Calculated properties

MoSnO₂ (P3m1) / MS-B86bl (remark: doubtful: it includes the strain energy of another functional's geometry) / ΔHf -1.0 eV atom⁻¹